Calculated properties

Within HSE, orthorhombic SnBrF (Pnma) is found to have a calculated band gap of 3.69 eV.

CsRbPd2Te4 (R-3m) was studied in HSE, where its calculated band gap equals 0.00 eV.

monoclinic Ca<sub>3</sub>Ga<sub>2</sub>N<sub>4</sub> (C2/c) was studied in G0W0 with spin-orbit coupling, where its calculated band gap equals 3.48 eV.

Within HSE, rhombohedral CsIn(CO<sub>3</sub>)<sub>2</sub> (R-3) is found to have a calculated band gap of 5.26 eV.

Within HSE, SrAl2Te4 (I422) is found to have a calculated band gap of 2.15 eV.

rhombohedral PaReO<sub>6</sub> (R-3) was studied in r²SCAN, where its calculated band gap equals 1.99 eV.

MS2-lithium monoboride was studied in r2SCAN+rVV10, where its calculated band gap equals 0.00 eV.

Within r²SCAN, monoclinic terbium niobate (C2/c) (remark: 4f levels left out) is found to have a calculated band gap of 4.17 eV.

tetragonal Pb<sub>4</sub>OSe<sub>3</sub> (P4/nmm) was studied in HSE, where its calculated band gap equals 0.93 eV.

orthorhombic MoI<sub>2</sub>F<sub>6</sub> (Fmmm) was studied in optB86b-vdW, where its calculated band gap equals 0.00 eV.

rhombohedral Li<sub>3</sub>BiBr<sub>6</sub> (R3) was studied in HSE, where its calculated band gap equals 4.23 eV.

Within r2SCAN+rVV10, monoclinic Li<sub>4</sub>AgCl<sub>5</sub> (C2/m) is found to have a calculated band gap of 4.25 eV.